Calculated properties

Within r2SCAN, BiN2Sc3 (P6_3/mmc) is found to have a real part of the relative permittivity at 633 nm of -4.0 and an ε2 at 633 nm of 9.2.
NbPt14Ti (P4/mmm) was studied in r2SCAN, where its real part of the relative permittivity at 633 nm equals -16 and its ε2 at 633 nm equals 38.
Within r2SCAN, B3Mg3Pt4 (I-43d) is found to have a real part of the relative permittivity at 633 nm of 7.7 and an ε2 at 633 nm of 31.
MgSn2Zn (P4/mmm) was studied in r2SCAN, where its real part of the relative permittivity at 633 nm equals -32 and its ε2 at 633 nm equals 19.
NbRuTaV (P4mm) was studied in r2SCAN, where its real part of the relative permittivity at 633 nm equals 0.03 and its ε2 at 633 nm equals 25.
P5Sr (Pnma) was studied in r2SCAN, where its real part of the relative permittivity at 633 nm equals 10 and its ε2 at 633 nm equals 11.
Within r2SCAN, Eu2Ge2OSc2 (I4/mmm) is found to have a real part of the relative permittivity at 633 nm of 4.5 and an ε2 at 633 nm of 14.
Within r2SCAN, Pt4AuZn5 (P4/mmm) is found to have a real part of the relative permittivity at 633 nm of -8.3 and an ε2 at 633 nm of 12.
Within r2SCAN, CaLaMg (I4mm) is found to have a real part of the relative permittivity at 633 nm of -11 and an ε2 at 633 nm of 13.
Within r2SCAN, Al4InTi5 (P4/mmm) is found to have a real part of the relative permittivity at 633 nm of 1.8 and an ε2 at 633 nm of 18.
Within r2SCAN, AgGe4Pt3Y2 (P-4m2) is found to have a real part of the relative permittivity at 633 nm of -3.6 and an ε2 at 633 nm of 12.
Within r2SCAN, SrPt3Ga4 (P4/mmm) is found to have a real part of the relative permittivity at 633 nm of -13 and an ε2 at 633 nm of 11.